First-principles data

formula & symmetry & case & functional & calculated band gap [eV] & measured \\
\hline
monoclinic Bi$_{3}$SbTe$_{3}$ & P2$_{1}$/m & - & DFT (PBEsol) & 0.27 & - \\
Cs2InH5 & P4/mmm & +2% uniaxial strain along [110], other dimensions held & HSE06 hybrid DFT & 2.51 & - \\
cubic NaCdF$_{3}$ & Pm$\bar{3}$m & - & r2SCAN meta-GGA & 3.25 & - \\
trigonal Bi$_{2}$CF$_{2}$ & P$\bar{3}$m1 & - & vdW-DF-cx & 0.00 & - \\
rhombohedral InB$_{6}$As$_{3}$Sb$_{4}$ & R3m & - & DFT-LDA & 0.00 & - \\
trigonal RbCrTeO$_{6}$ & P312 & at p = 5 GPa & M06-2X & 5.25 & - \\
hexagonal titanium carbide & P$\bar{6}$m2 & constrained to the MoC lattice & DFT (PBEsol) & 0.00 & - \\
hexagonal Pd$_{3}$Ni$_{13}$ & P$\bar{6}$m2 & at p = 5 GPa & HSE06 hybrid DFT & 0.00 & - \\
Mo4TiSe8Te2 & P3m1 & on the lattice of Hf4TiSe8Te2 & r2SCAN+rVV10 & 0.00 & - \\
hexagonal VSn$_{2}$ & P6$_{4}$22 & - & PBEsol+DMFT & 0.00 & - \\
hexagonal Ti$_{2}$ZnN & P6$_{3}$/mmc & under +3.38% shear between [0001] and [11$\bar{2}$0] & r2SCAN-L & 0.00 & - \\
ScSiSe3 & R-3 & +4.5% biaxial strain in the (0001) plane & r2SCANh & 2.18 & - \\
tetragonal Ta$_{2}$Mo$_{5}$ & I4/mmm & - & HSE06 hybrid DFT & 0.00 & - \\
trigonal barium zincate & P3$_{1}$21 & ε$_{biax}$ = -2.4% in the (10$\bar{1}$0) plane, all other strains zero & HSE06 hybrid DFT & 4.18 & - \\
Zr2WTi2C5 & R-3m & - & HSE12s & 0.00 & - \\
Se & C2221 & - & HSE12 & 1.88 & Se (hexagonal, P3121): band gap 1.74 eV (300 K) \\